Calculated properties

We ran PBEsol on indium on the iron site (next to 3 Fe and 5 Si) in Fe11Si5 (space group Pm-3m, No. 221) (doped with 9.09% indium) and found that its density of states within about 0.4 eV of the Fermi level is 0.732 states/eV per atom, its spin polarisation near the Fermi level is 6.41 %, its net spin moment of the cell is 14.77 μB and its largest spin moment on one atom is 2.552 μB.